Computed values

[r2SCAN meta-GGA] Zn at the Σ5 symmetric tilt grain boundary with [001] tilt axis and (310) GB plane in bcc W, W substitutional site, 1.2 Å off the boundary plane, 1 solute/0.79 nm² (remark: this method missed its lab check): solute binding energy relative to a substitutional site in bulk W, negative if bound = -0.61 eV